Simulation summary

Within r²SCAN+D3(BJ), the (001) surface of TiNbSi4 in C2/m (14.3 Å film) is found to have a specific surface energy of 2.00 J/m^2. Within HSE, the NiMgO3 (001) surface in Pnma (9.7 Å film) is found to have an ionisation energy of 7.25 eV.